Calculated properties

## hexagonal PbCdCa (30-31) surface [P-62m, no. 189]
r²SCAN results
work function: 3.75 eV